r2SCAN gives AlAgCa (space group Imma) a states at the Fermi level of 0.42 per eV per atom.

r2SCAN gives GaZnMg (space group C2/m) a states at the Fermi level of 0.27 per eV per atom.

r2SCAN gives La2Sn3 (space group P4/mbm) a states at the Fermi level of 0.45 per eV per atom.

r2SCAN gives MgSc3Hf2N6 (space group C2/m) a states at the Fermi level of 0.13 per eV per atom.